Simulation summary

According to HSE, the vacancy–gallium complex (VO–GaAl) in alpha-Al<sub>2</sub>O<sub>3</sub> (charge +1, spin 1/2, about C1 symmetry, nucleus: O with 4 Al at 1.88 to 1.96 Å, 3.13 Å from the atom with the most spin) (remark: this charge is never the stable one) has a site-projected net spin of p character (PAW sphere) of 0.019 electrons.

According to r2SCAN on HSE06 geometries, Pd on Zn's site in wurtzite ZnO (space group P63mc) (charge +2, spin 1, about C3v symmetry, nucleus: Zn with 4 O at 1.92 to 2.06 Å, 3.02 Å from the atom with the most spin, mean of 3 alike) (remark: the isotropic part lacks core polarization) has a ⁶⁷Zn Fermi contact parameter a of -3.21 MHz and a Zn-67 anisotropic HFCC A<sub>dip</sub> (A∥ = A<sub>iso</sub> + 2A_dip) of 0.05 MHz.

At the optB88-vdW//rev-vdW-DF2 level, the reaction H2* → 2 H* on Si-terminated MnP-type RhSi(011) (axes b < a < c) precovered with 15.2 H per nm² (cell cross-section 1.58 nm^2) (remark: the same calculation in rev-vdW-DF2 missed its lab check on clean surfaces' barriers; any barrier to entering the layer is left out) shows an E<sub>TS</sub> − E(gas-phase reactant) of 0.37 eV.

At the rev-vdW-DF2 level, AlF2I adsorbed on Al-terminated NiAl(100) (remark: this method missed its lab check on binding energies) shows a harmonic free energy of adsorption at 10 Pa and 200 °C of -1.58 eV, a harmonic free energy of adsorption at 10 Pa and 300 °C of -1.32 eV and a harmonic free energy of adsorption at 10 Pa and 400 °C of -1.06 eV.